Calculated properties

[HISS] NbZr₂Hf₂N₅ (space group R3̄m, #166) (remark: doubtful): density of states within about 0.2 eV of the Fermi level = 0.258 states/eV per atom
[r²SCAN+rVV10] WTa₃B₃ (space group R3m, #160), uniaxial strain ε = +2.25% along [0001]: density of states within about 0.2 eV of the Fermi level = 0.378 states/eV per atom
[hybrid DFT (HSE06)] Al₂Ta (space group Fddd, #70): density of states within about 0.2 eV of the Fermi level = 0.680 states/eV per atom, energy relative to the P6422 structure = -22.68 meV/atom
[DFT (LDA)] Sn₂TaSSe₅ (space group P3m1, #156), biaxially strained by -1.5% in the (0001) plane: density of states within about 0.2 eV of the Fermi level = 0.267 states/eV per atom